Compound & Space group & Case & Functional & Result \\
\hline
Nb2RuB2 & P4/mnc & interstitial H & revTPSS & binding energy E_b of one inserted H atom -0.11 eV; excess volume of the cell with one added H atom over the pristine cell 1.9 Å³; change in the cell's net magnetic moment due to a single hydrogen interstitial 0.00 μB \\
Hf2Ni21B6 & Fm-3m & - & r2SCAN & formation energy -0.4 eV atom⁻¹ \\